La<sub>3</sub>BiPO (P2<sub>1</sub>/m) was studied in r2SCAN+rVV10, where its formation energy equals -2.08 eV per atom.

PdPtSe4 (C2/m) was studied in r2SCAN+rVV10 (remark: metallic, and in good metals electrons carry most of the heat), where its K/G equals 1.82, its longitudinal wave speed c<sub>L</sub> equals 3.43 km/s, its transverse sound velocity equals 1.93 km/s, its average elastic wave velocity v<sub>m</sub> equals 2.15 km/s, its θ<sub>D</sub> equals 234 K and its κ<sub>L</sub>,min equals 0.54 W/m-K.

Within DFT (r2SCAN), Cu<sub>2</sub>GeTeSe<sub>2</sub> (Imm2) is found to have an average volume of copper atoms by Bader partitioning of 15.6 Å^3, an average volume of germanium atoms by Bader partitioning of 18.6 Å^3, an average volume of tellurium atoms by Bader partitioning of 33.9 Å^3 and an average volume of selenium atoms by Bader partitioning of 27.7 Å^3.

CsTe4 (P21/c) was studied in r2SCAN+rVV10 shifted to the HSE06 gap, where its refractive index at 589 nm for light polarized along b equals 3.22, its 589 nm refractive index along an indicatrix axis inclined at 25° to a equals 3.78 and its n(589 nm) at 29° from c equals 5.22.